Simulation summary

formula, space group, theory, real part of the dielectric function at 633 nm, "optical dielectric constant (imaginary part, 633 nm)"
Ca₂Pd₄Zn₃, "Cmce, No. 64", DFT (r2SCAN), -8.5, 14
Zr₃IrAl₃Si₂, "P6̄2m, No. 189", DFT (r2SCAN), 4.4, 28
Y₆CuAu₅, "Cmmm, No. 65", DFT (r2SCAN), -3.4, 5.3
IrAgIn₄, "I4/mcm, No. 140", DFT (r2SCAN), -5.1, 12
Sc₅Ru₄Pb, "P4/mmm, No. 123", DFT (r2SCAN), 2.3, 16
Sc₃Ru₃Ge₂B, "P6̄2m, No. 189", DFT (r2SCAN), 3.9, 24
YCoNi, "P6̄m2, No. 187", DFT (r2SCAN), 0.47, 28
Sr3Ag2, R-3, DFT (r2SCAN), -8.8, 7.3